crystal & space group & system & theory & remark & result \\
\hline
Rh$_{4}$Sn$_{5}$ & Fmmm & - & HSE06 & - & DOS near E$_{F}$ (about ±0.4 eV) 0.286 states/eV per atom \\
Ta & Im-3m & - & r²SCAN & - & DOS near E$_{F}$ (about ±0.4 eV) 1.264 states/eV per atom \\
Ta$_{8}$BiS$_{15}$ & R3m & - & optB88-vdW & - & DOS near E$_{F}$ (about ±0.4 eV) 0.489 states/eV per atom \\
La$_{6}$IrTe$_{2}$ & P31m & - & HSE06 & - & DOS near E$_{F}$ (about ±0.4 eV) 0.812 states/eV per atom \\
Zr4C3P & R-3m & neutral Zr vacancy (3-fold site), 32-atom cell & PBEsol & - & DOS near E$_{F}$ (about ±0.4 eV) 0.281 states/eV per atom \\
TiSi$_{2}$ & C2/c & $\mathrm{Mo_{Si}}$ center (12-fold site), 1 in 20 & r²SCAN & - & DOS near E$_{F}$ (about ±0.4 eV) 0.354 states/eV per atom \\
Ge$_{3}$Sb$_{2}$SeTe$_{5}$ & Cm & - & r²SCAN+SOC & doubtful & DOS near E$_{F}$ (about ±0.4 eV) 0.219 states/eV per atom \\
Sn$_{4}$AsTe$_{7}$ & P-3m1 & $\mathrm{P_{Te}}$ center (site 4 of 4), 1 in 21 & optB88-vdW & - & DOS near E$_{F}$ (about ±0.4 eV) 0.450 states/eV per atom \\
Nb$_{2}$ZnAl$_{3}$ & P6$_{3}$/mmc & $\mathrm{Ni_{Zn}}$ center, 1 in 6 & MS1 & - & DOS near E$_{F}$ (about ±0.4 eV) 0.328 states/eV per atom \\
AgCuAl$_{6}$ & Fm-3m & neutral $\mathrm{V_{Al}}$ center, 32-atom cell & HSE06 & - & DOS near E$_{F}$ (about ±0.4 eV) 0.298 states/eV per atom \\
hexagonal PtSn & - & - & vdW-DF-cx & - & DOS near E$_{F}$ (about ±0.4 eV) 0.368 states/eV per atom \\
VPt$_{3}$ & P6$_{3}$/mmc & $\mathrm{Cu_{Pt}}$ center, 1 in 18 & PBEsol & doubtful: the cells may be in different spin or electronic states, so their differences needn't come from the stated change & DOS near E$_{F}$ (about ±0.4 eV) 0.981 states/eV per atom; spin polarisation near the Fermi level 3.20 %; total spin magnetic moment of the cell 0.686 μB; largest atomic spin magnetic moment 0.762 μB \\